{"formula": "interstitial Cl atom in the vicinity of the a-SiO₂/a-InGaZnO₄ interface", "case": "on the a-InGaZnO₄ side, 0.1 Å from interface 2, bonds: 1 O at charge +1, 1 In and 1 Si at charge -1", "xc": "DFT-HSE06", "remark": "one site in one model", "net spin moment (charge state -1) [μB]": 0.00, "length of the Cl atom's shortest bond, to Si (charge state -1) [Å]": 2.469, "intrinsic atomic orbital (IAO) charge of the Cl atom (charge state -1) [e]": -0.32}
{"formula": "Ti₂AlN", "sg": "P6₃/mmc", "case": "interstitial beryllium atom", "xc": "PBEsol on r²SCAN geometries", "remark": "not checked against measurements", "solution energy (against bulk Be) [eV]": 1.17}
{"formula": "diamond (C)", "case": "germanium-carbon pair (Ge_{C}–Cᵢ), charge -1, spin 1/2, about Cs symmetry, nucleus: C with 4 C at 1.50 to 1.56 Å, 2.17 Å from the atom with the most spin, mean of 2 alike", "xc": "DFT-HSE06", "principal ¹³C hyperfine value (smallest in size) [MHz]": 39.6, "principal ¹³C hyperfine value (middle in size) [MHz]": 40.3, "principal ¹³C hyperfine value (largest in size) [MHz]": 51.1, "core-polarization part of the isotropic ¹³C hyperfine coupling [MHz]": -2.33}
{"formula": "GaAs", "case": "arsenic-tellurium pair (As_{Ga}–Te_{As}), charge 0, spin 1/2, about C3v symmetry, nucleus: As with 4 Ga at 2.45 to 2.46 Å, 6.15 Å from the atom with the most spin, mean of 6 alike", "xc": "DD-PBE0 on HSE06 geometries", "remark": "the isotropic part lacks core polarization", "isotropic ⁷⁵As hyperfine coupling a [MHz]": 50.2, "axial ⁷⁵As hyperfine coupling b (A∥ = a + 2b) [MHz]": 0.99}
{"formula": "uncovered (111) face of CoSi₂ with a terminal silicon–cobalt–silicon trilayer", "case": "Br atom (bonded to Ti, and to Si and Co of the surface; one of 2 alike) of intact adsorbed TiBr4, surface coverage 0.91 nm⁻²", "xc": "r²SCAN ΔSCF on r²SCAN+rVV10 geometries", "remark": "not checked against measurements; partly dissociated, with a bond stretched by over 18%; at best metastable, as a reacted form is lower", "core-level Br 3d5/2 binding-energy shift (relative to Br bonded to Ti in gaseous TiBr4, after adding the adsorbate-free surface's work function) [eV]": -1.59, "initial-state part of the Br 3d5/2 shift (relative to Br bonded to Ti in gaseous TiBr4, after adding the adsorbate-free surface's work function) [eV]": 0.94, "final-state (screening) part of the Br 3d5/2 shift (relative to Br bonded to Ti in gaseous TiBr4, after adding the adsorbate-free surface's work function) [eV]": -2.53}
{"formula": "amorphous 3:1:1 indium-gallium-zinc oxide", "case": "In atom (bonded to 5 O; to 6 O without the defect; 2.79 Å from the defect) at an O vacancy (charge 0; the missing O was bonded to 4 In; nearest metals In at 1.8 Å, In at 1.9 Å, In at 2.3 Å, In at 2.8 Å and Zn at 3.8 Å)", "xc": "DFT-r2SCAN", "remark": "not checked against measurements; a learned potential made the glass; the structure isn't a minimum in HSE06; includes a lasting rearrangement of the glass; with the core hole its sign may differ", "initial-state In 1s binding-energy shift (relative to its element's mean in the defect-free film) [eV]": 0.40, "initial-state In 1s binding-energy shift (relative to the same atom without the defect) [eV]": 0.17}
{"formula": "CeO₂", "sg": "Fm3̄m", "case": "brittle cleavage parallel to the (311) crystallographic plane, CaF2-type, interlayer spacing 0.82 Å at the cut, O termination on both faces", "xc": "r²SCAN+rVV10 on r²SCAN geometries", "remark": "not checked against measurements; the clean faces are a reconstruction, which may need heat to form", "relaxed work of separation (both faces together, in the 1×1 cell) [J/m²]": 3.24}
{"formula": "amorphous In-Ga-Zn oxide (In:Ga:Zn = 1:3:6)", "case": "Zn atom (bonded to 4 O; 3.13 Å from the defect) at interstitial H (charge -1; as a hydroxyl; nearest metals Zn at 2.4 Å, Zn at 2.4 Å, Ga at 2.6 Å, In at 2.7 Å and Ga at 3.0 Å)", "xc": "HSE06 on r²SCAN geometries", "remark": "such values missed their lab check; a learned potential made the glass; metals trap two of the electrons, and in HSE06 such forms are almost never as stable as charge +1; includes a lasting rearrangement of the glass", "quadrupole coupling C_Q of ⁶⁷Zn [MHz]": 18.1}
{"formula": "Mo", "sg": "Im3̄m", "case": "Ta_Mo-O_i pair, supercell size: 108 sites", "xc": "DFT-r2SCAN", "remark": "not checked against measurements", "binding energy (of the most stable configuration found, positive if they attract) [eV]": 0.290}
{"formula": "ZnSe", "case": "aluminum-lithium pair (Al_{Zn}–Li_{Zn}), charge 0, Cs symmetry, local vibrational mode: the 3rd highest of 6, shared by the defect's Al and Li", "xc": "DFT-r2SCAN", "share of the mode's kinetic energy (on the defect's Al)": 0.64, "share of the mode's kinetic energy (on the defect's Li)": 0.23, "share of the mode's kinetic energy (on a Se 2.37 Å from the defect's Al)": 0.08, "angle of the motion from a ⟨111⟩ direction (for the defect's Al) [degrees]": 1}
{"formula": "Nb₄N₃", "sg": "I4/mmm", "case": "migration of the titanium interstitial", "xc": "DFT-r2SCAN", "Bader charge of Ti (in the lowest state) [e]": 0.87, "magnetic moment of Ti (in the lowest state) [μB]": 0, "relaxation volume (in the lowest state) [Å³]": 15.9, "shortest Ti-N distance (in the lowest state) [Å]": 2.18, "shortest Ti-Nb distance (in the lowest state) [Å]": 2.29}
{"formula": "gaseous CoH(iPr-amd)", "case": "name: (N,N'-diisopropylacetamidinato)hydridocobalt", "xc": "ωB97M-V without VV10//ωB97X-D3(BJ)", "dipole moment [D]": 4.10}